{"compound": "HfPdGa2", "space_group": "Pnma", "system": "(100) surface, 6.5 Å film", "method": "PBEsol", "calculated E_gap [eV]": 0.00}
{"compound": "Pb4Cd3SnSe8", "space_group": "Pm", "system": "neutral Sn-on-Pb antisite (site 1 of 4), 32-atom cell, from the pure elements", "method": "MACE-MPA-0 (machine-learned potential)", "E_f [eV]": 0.26}
{"compound": "FeCo6Ga5", "space_group": "Cmmm", "system": "(010) surface, 18.1 Å film", "method": "HSE06", "calculated E_gap [eV]": 0.00}
{"compound": "SrScAs", "space_group": "P4/nmm", "system": "(100) surface, 14.9 Å film", "method": "r2SCAN", "average nearest-neighbor distance [Å]": 2.892, "slab thickness between the outermost nuclei [Å]": 13.30, "smallest interatomic separation [Å]": 2.639}
{"compound": "ZrOsAs (zirconium osmium arsenide)", "space_group": "P31m", "system": "neutral C interstitial, 27-atom cell, from the pure elements", "method": "BLYP", "remark": "doubtful: it includes the strain energy of another functional's geometry", "E_f [eV]": 1.50}
{"compound": "CsCu₃S₂ (cesium copper sulfide)", "space_group": "P3̄m1", "system": "substitutional Cl on the S site, 1 in 12", "method": "WC", "calculated max. energy gap near EF [eV]": 0.844, "calculated highest occupied to lowest unoccupied eigenvalue gap [eV]": 0.179}
{"compound": "Na₂FrSbS₄", "space_group": "I4̄2m", "system": "neutral missing Sb atom, 32-atom cell, from the pure elements", "method": "r2SCAN", "E_f [eV]": 4.46}
{"compound": "ScFe4Si2", "space_group": "P42/mnm", "system": "neutral Sc vacancy, 28-atom cell", "method": "PBEsol+DMFT", "long-time d-shell moment in the paramagnet (maximum over sites) [μ_B]": 0.782, "largest instantaneous d-shell magnetic moment [μ_B]": 1.898}
{"compound": "MgZn₄Te₅ (magnesium zinc telluride)", "space_group": "I4̄m2", "method": "HSE06", "calculated max. energy gap near EF [eV]": 2.322, "calculated highest occupied to lowest unoccupied eigenvalue gap [eV]": 2.322}
{"compound": "Cd₅S₂Se₃", "space_group": "R3m", "system": "(112̄0)-oriented surface, 4.2 Å film", "method": "HISS", "calculated minimum vertical band gap [eV]": 3.224}
{"compound": "MoPt intermetallic", "space_group": "P4/mmm", "system": "(101)-oriented surface, 4.5 Å film", "method": "MEAM (force field)", "surface energy per unit area [J/m2]": 2.31}
{"compound": "LaBiAl₂O₆ (lanthanum bismuth aluminum oxide)", "space_group": "Imm2", "system": "substitutional Ti on the Bi site, 1 in 4", "method": "LDA", "remark": "doubtful: it includes the strain energy of another functional's geometry", "substitution energy E_sub [eV]": -3.22}
{"compound": "SnCl₂ (tin chloride)", "space_group": "C2/m", "system": "neutral Cu interstitial, 27-atom cell", "method": "rVV10", "total magnetic moment per cell [μ_B]": 1, "largest atomic spin magnetic moment [μ_B]": 0.157}
{"compound": "Zr2ZnN", "space_group": "Cmcm", "system": "(001) surface, 6.6 Å film", "method": "HSE06", "calculated E_gap [eV]": 0.00}
{"compound": "Ca₂Cu₃O₅ (calcium copper oxide)", "space_group": "Cmmm", "system": "(100)-oriented surface, 5.8 Å film", "method": "HISS", "DOS near EF (about ±0.2 eV) [states/eV per atom]": 0.181}
{"compound": "Ta₈Zn intermetallic", "system": "(110) thin film, about 14 Å thick, with Nb for the outermost Ta", "method": "PBEsol", "average nearest-neighbor distance [Å]": 2.759, "thickness d from the bottommost to the topmost atom [Å]": 11.13, "minimum distance d_min from a substitution site to any atom in the rest of the slab [Å]": 2.742}